First-principles data

| Formula | Space group | System | Theory | Remark | Result |
|---|---|---|---|---|---|
| orthorhombic CrMoO₆ | Pmm2 | - | DFT-PBEsol | - | atomic volume 14 Å^3/atom |
| tetragonal Na₄SrSe₂I₂ | P4/mmm | - | PET-OMat-S (machine-learned potential) | - | lowest ω_opt(Γ) (< 0 if imaginary) -25.74 cm^-1 |
| cubic perovskite RbZnF3 | Pm-3m | - | DFT-PBEsol | doubtful | hole conductivity effective mass (directional harmonic mean) 1.153 mₑ |
| trigonal TaNbC | P3m1 | +1% uniaxial strain along [1-100] | DFT-PBEsol | - | density of states N(E) averaged over approximately E_F ± 0.2 eV 0.312 states/eV per atom; average Fermi velocity 3.161 10⁵ m/s; strain energy 1.453 meV per atom; σ (uniaxial, tension positive) 3.545 GPa |
| monoclinic Si₆CSn₅ | Cm | - | DFT-PBE | - | atomic volume 22 Å^3/atom |
| TeO3 | R-3c | at 10 GPa | PBE+D3(BJ) | without LO-TO splitting | top zone-centre optical mode 700 cm^-1 |
| trigonal RuCo | P3m1 | +1.6% uniaxial strain along [0001], other dimensions held | DFT-PBEsol | - | density of states N(E) averaged over approximately E_F ± 0.2 eV 1.052 states/eV per atom; spin polarisation near the Fermi level -11.44 %; largest local magnetic moment (spin contribution) 1.455 μ_B; σ (uniaxial, tension positive) 7.676 GPa |
| LiCdCrF6 | P-31c | - | PBE+U | - | magnetization M 0.3 μB/atom |
| WMoO₆ | - | sheet, +2.4% uniaxial strain along a shortest lattice vector | HSE06@PBE | - | computed minimum vertical band gap 3.576 eV |
| monoclinic HgMgSnSe₂S₂ | C2 | - | DFT-PBEsol | - | hole conductivity effective mass (directional harmonic mean) 0.388 mₑ |
| YRu3Si2 | P6/mmm | -1.5% biaxial strain in the (11-20) plane | DFT-PBE | - | density of states N(E) averaged over approximately E_F ± 0.2 eV 0.874 states/eV per atom |
| tetragonal TiVO₄ | I4̄m2 | - | PET-OMat-S (machine-learned potential) | - | lowest ω_opt(Γ) (< 0 if imaginary) 89.87 cm^-1 |